At the r²SCAN+rVV10 level, LiMg₇Hg₇MoSe₈S₈ (Pm, No. 6) shows a maximum magnetic moment on an individual atom of 1.76 μB, a saturation magnetization of 0.00 T and an energy advantage of parallel spin alignment over the best alternative arrangement of -8 meV per magnetic atom. At the DFT-HSE06 level, Gd₂Ge₂O₇ (P4₁2₁2, No. 92) (remark: the magnetic order is undecided) shows a maximum magnetic moment on an individual atom of 6.86 μB, a saturation magnetization of 0.00 T and an energy advantage of parallel spin alignment over the best alternative arrangement of -1 meV per magnetic atom. At the DFT-HSE06 level, Cr₂Ti₂V₂O₉ (P-3c1, No. 165) shows a maximum magnetic moment on an individual atom of 2.41 μB and a saturation magnetization of 0.00 T. At the r²SCAN+U level, FeGa₇(BAs₄O₁₆)(AsO₄)₅ (P1, No. 1) (remark: the magnetic order is undecided) shows a maximum magnetic moment on an individual atom of 3.86 μB, a saturation magnetization of 0.08 T and an energy advantage of parallel spin alignment over the best alternative arrangement of 0.0 meV per magnetic atom.